At the transition-state theory on ωB97M-V//r²SCAN+rVV10 level, the reaction Ru(chd)(CO)2* + H2 → Ru(chd)(CO)(H2)* + CO (with the co-reactant's H-H bond parted) on amorphous Si3N4 with 4.3 NH2 and 4.3 NH per nm², carrying the product of Ru(chd)(CO)3 → Ru(chd)(CO)2* + CO (1.16 nm² cell, gas at 10 Pa) (remark: not checked against measurements; a lower path may exist; its edge-sharing tetrahedra may be unusually reactive; one patch of a glass that a learned potential made; the slab has a lower form; with estimated vibrations) shows a log10 of the net rate per site in s⁻¹ at 150 °C, ignoring competing reactions of -13.6, a log10 of the net rate per site in s⁻¹ at 250 °C, ignoring competing reactions of -10.3, a log10 of the net rate per site in s⁻¹ at 350 °C, ignoring competing reactions of -8.0 and a log10 of the net rate per site in s⁻¹ at 450 °C, ignoring competing reactions of -6.4. According to transition-state theory with Eckart tunneling on ωB97M-V//ωB97X-D3(BJ), the gas-phase reaction Hf(MeCp)2(CH3)2 + Si(OH)2(OSiH3)2 → Hf(OSi(OH)(OSiH3)2)(MeCp)(CH3)2 + MeCpH (second reactant: a molecular model of a geminal silanol; surface modeled: silica; MeCpH: 1-methylcyclopentadiene) (remark: not checked against measurements; part of the path wasn't followed, so the barrier may be higher) has a log10 of the per-collision reaction probability at 100 °C in the high-pressure limit of -14.1, a log10 of the per-collision reaction probability at 200 °C in the high-pressure limit of -12.8, a log10 of the per-collision reaction probability at 300 °C in the high-pressure limit of -12.0 and a log10 of the per-collision reaction probability at 400 °C in the high-pressure limit of -11.4.